Computed values

Calculations on La2Ga2Al5 [P4/mmm] with DFT-r2SCAN yield a reflectance (450 nm) of 67 %, a reflectance (550 nm) of 67 %, a reflectance (633 nm) of 64 % and a reflectance (650 nm) of 64 %.

With DFT-r2SCAN, we obtain for tetragonal Hf2GaBi3 [P-4m2] a reflectance (450 nm) of 50 %, a reflectance (550 nm) of 51 %, a reflectance (633 nm) of 48 % and a reflectance (650 nm) of 48 %.

Calculations on L12 Ti3Al [Pm-3m] with DFT-r2SCAN yield a reflectance (450 nm) of 52 %, a reflectance (550 nm) of 58 %, a reflectance (633 nm) of 57 % and a reflectance (650 nm) of 57 %.

With DFT-r2SCAN, we obtain for cubic ScZrZn4 [F-43m] a reflectance (450 nm) of 42 %, a reflectance (550 nm) of 56 %, a reflectance (633 nm) of 63 % and a reflectance (650 nm) of 64 %.

Calculations on BaPt2Au [R-3m] with DFT-r2SCAN yield a reflectance (450 nm) of 43 %, a reflectance (550 nm) of 48 %, a reflectance (633 nm) of 55 % and a reflectance (650 nm) of 55 %.

Calculations on tetragonal Mg4Rh3Cu [I4/mmm] with DFT-r2SCAN yield a reflectance (450 nm) of 53 %, a reflectance (550 nm) of 62 %, a reflectance (633 nm) of 65 % and a reflectance (650 nm) of 65 %.

With DFT-r2SCAN, we obtain for tetragonal LaPtSi3 [I4mm] a reflectance (450 nm) of 53 %, a reflectance (550 nm) of 53 %, a reflectance (633 nm) of 52 % and a reflectance (650 nm) of 52 %.

With DFT-r2SCAN, we obtain for orthorhombic ordered LaGa1.5Al0.5 [Fmmm] a reflectance (450 nm) of 48 %, a reflectance (550 nm) of 44 %, a reflectance (633 nm) of 45 % and a reflectance (650 nm) of 46 %.

With DFT-r2SCAN, we obtain for La2Pt6InB [R-3m] a reflectance (450 nm) of 46 %, a reflectance (550 nm) of 52 %, a reflectance (633 nm) of 52 % and a reflectance (650 nm) of 53 %.

Calculations on orthorhombic SrCa2Cu2 [Cmc21] with r2SCAN+rVV10 yield a reflectance (450 nm) of 58 %, a reflectance (550 nm) of 67 %, a reflectance (633 nm) of 72 % and a reflectance (650 nm) of 72 %.

With DFT-r2SCAN, we obtain for rhombohedral Sc5Hf3N8 [R-3m] a reflectance (450 nm) of 12 %, a reflectance (550 nm) of 9 %, a reflectance (633 nm) of 81 % and a reflectance (650 nm) of 84 %.

With DFT-r2SCAN, we obtain for orthorhombic Ti3Mn [Immm] a reflectance (450 nm) of 60 %, a reflectance (550 nm) of 57 %, a reflectance (633 nm) of 55 % and a reflectance (650 nm) of 55 %.